Simulation summary

compound  case  method  remark  migration barrier of the pair of substitutional P and a vacancy on Ru sites (along [2-1-10]) [eV]  migration barrier of the pair of substitutional P and a vacancy on Ru sites (along [01-10]) [eV]  migration barrier of the P interstitial or interstitialcy (along [2-1-10]) [eV]  migration barrier of the P interstitial or interstitialcy (along [01-10]) [eV]
diffusion of P along the Ru(0001)–TiN(111) coincidence boundary, TiN being Ti-terminated  commensurate 16:13 interface supercell, rotated 13.9°, TiN strained 0.3%/0.3%  RPBE  the same calculation in r2SCAN missed its lab check; an idealized interface  2.08  2.08  1.38  1.38